Calculated properties

Within r2SCAN+rVV10, MoOCl4 adsorbed on a full inhibitor layer of bis(dimethylamino)dimethylsilane (bound by SiMe2(NMe2)2 + H* → SiC4H12N* + C2H7N; 1.8 per nm²) on amorphous Al2O3 surface bearing 7.2 OH groups per nm² (lateral cell area: 1.11 nm²) (remark: not checked against measurements; one patch of a glass that a learned potential made; the slab has a lower form) is found to have a ΔE_ads for the molecularly adsorbed state (negative = stable) of -0.74 eV.
Tetraisopropoxohafnium adsorbed on amorphous TiO2 surface bearing 4.1 OH groups per nm² (lateral cell area: 1.46 nm²) was studied in optB88-vdW//r2SCAN+rVV10 (remark: not checked against measurements; one patch of a glass that a learned potential made), where its ΔE_ads for the molecularly adsorbed state (negative = stable) equals -3.02 eV.
Bis(ethylcyclopentadienyl)ruthenium adsorbed on a full inhibitor layer of butylphosphonic acid (bound by BuPO3H2 → PC4H10O3* + ½ H2; 5.7 per nm²), less one molecule per cell, on clean (0001) facet of Ru (lateral cell area: 1.57 nm²) was studied in rev-vdW-DF2//r2SCAN+rVV10 (remark: not checked against measurements; the reference layer relaxed to a lower form), where its ΔE_ads for the molecularly adsorbed state (negative = stable) equals -0.67 eV.
HfCl4 adsorbed on a full inhibitor layer of (dimethylamino)trimethylsilane (bound by SiMe3(NMe2) + H* → SiC3H9* + C2H7N; 3.9 per nm²), less one molecule per cell, on amorphous Ta2O5 surface bearing 4.7 OH groups per nm² (lateral cell area: 1.27 nm²) was studied in rev-vdW-DF2//r2SCAN+rVV10 (remark: not checked against measurements; one patch of a glass that a learned potential made; the slab has a lower form), where its ΔE_ads for the molecularly adsorbed state (negative = stable) equals -0.60 eV.
Within r2SCAN+rVV10, tricarbonyl(trimethylenemethane)ruthenium adsorbed on clean (110) facet of W (lateral cell area: 1.13 nm²) (remark: the adsorbed molecule has a nearly broken bond) is found to have a ΔE_ads for the molecularly adsorbed state (negative = stable) of -6.13 eV.
Within rev-vdW-DF2//r2SCAN+rVV10, methoxo(methyl)bis(methylcyclopentadienyl)hafnium adsorbed on a full inhibitor layer of butanethiol (bound by BuSH + OH* → C4H9S* + H2O; 3.3 per nm²), less one molecule per cell, on amorphous HfO2 with 6.7 OH per nm² (1.19 nm² cell) (remark: not checked against measurements; one patch of a glass that a learned potential made) is found to have a ΔE_ads for the molecularly adsorbed state (negative = stable) of -0.83 eV.
Bis(ethylbenzene)molybdenum adsorbed on hydroxylated m-ZrO2(-111) surface (4.5 bridging OH/nm²) (lateral cell area: 1.33 nm²) was studied in HSE06-D3(BJ)//r2SCAN+rVV10 (remark: not checked against measurements), where its ΔE_ads for the molecularly adsorbed state (negative = stable) equals -1.43 eV.
Within r2SCAN+rVV10, tetrakis(dimethylamido)hafnium adsorbed on a full inhibitor layer of aniline (bound by aniline + OH* → C6H6N* + H2O; 2.7 per nm²), less one molecule per cell, on amorphous MoO3 with 4.1 × 10¹⁴ OH/cm² (model of Mo native oxide) (lateral cell area: 1.46 nm²) (remark: not checked against measurements; one patch of a glass that a learned potential made) is found to have a ΔE_ads for the molecularly adsorbed state (negative = stable) of -1.86 eV.
H2 adsorbed on bare cubic TaN(100), distorted (lateral cell area: 1.54 nm²) was studied in rev-vdW-DF2//r2SCAN+rVV10 (remark: not checked against measurements; a structure isn't fully relaxed; its electronic state is in doubt; the ideal slab's distortion is peculiar to this cell), where its ΔE_ads for the molecularly adsorbed state (negative = stable) equals -0.08 eV.
Mo(CO)6 adsorbed on amorphous SiO2 surface bearing 4.1 OH groups per nm² (lateral cell area: 1.45 nm²) was studied in r2SCAN+rVV10 (remark: not checked against measurements; one patch of a glass that a learned potential made; the slab has a lower form), where its ΔE_ads for the molecularly adsorbed state (negative = stable) equals -0.76 eV.
Bis(ethylcyclopentadienyl)ruthenium adsorbed on a full inhibitor layer of dichlorodimethylsilane (bound by SiMe2Cl2 + H* → SiC2H6Cl* + HCl; 2.6 per nm²), less one molecule per cell, on NH2/NH-terminated amorphous Si3N4 (4.3 NH2/nm², 4.3 NH/nm²) (lateral cell area: 1.16 nm²) was studied in rev-vdW-DF2//r2SCAN+rVV10 (remark: not checked against measurements; one patch of a glass that a learned potential made; the slab has a lower form), where its ΔE_ads for the molecularly adsorbed state (negative = stable) equals -0.82 eV.
Within r2SCAN+rVV10, MoO2Cl2 adsorbed on a full inhibitor layer of butanethiol (bound by BuSH → C4H9S* + ½ H2; 6.1 per nm²), less one molecule per cell, on bare Co(0001) (1.47 nm² cell) (remark: not checked against measurements) is found to have a ΔE_ads for the molecularly adsorbed state (negative = stable) of -2.11 eV.
Trimethylgallium adsorbed on bare Mo(110) (1.12 nm² cell) was studied in RPBE//r2SCAN+rVV10 (remark: not checked against measurements; a lower, reacted state exists), where its ΔE_ads for the molecularly adsorbed state (negative = stable) equals -0.27 eV.
H2 adsorbed on a full inhibitor layer of 3-hexyne (bound by hexyne → C6H9* + ½ H2; 2.7 per nm²) on bare Cu(111) (1.48 nm² cell) was studied in r2SCAN+rVV10 (remark: this method missed its lab check on layers' densities and losses), where its ΔE_ads for the molecularly adsorbed state (negative = stable) equals -0.06 eV.
Trimethoxy(propyl)silane adsorbed on pristine (100) surface of TiN (lateral cell area: 1.16 nm²) was studied in rev-vdW-DF2//r2SCAN+rVV10 (remark: not checked against measurements; crowded by its periodic images), where its ΔE_ads for the molecularly adsorbed state (negative = stable) equals -1.92 eV.
Within rev-vdW-DF2//r2SCAN+rVV10, SiH2Cl2 adsorbed on Si0.5Ge0.5(100)-(2×1), with one H on each dimer atom (1.22 nm² cell) (remark: not checked against measurements; one random arrangement of the alloy) is found to have a ΔE_ads for the molecularly adsorbed state (negative = stable) of -0.29 eV.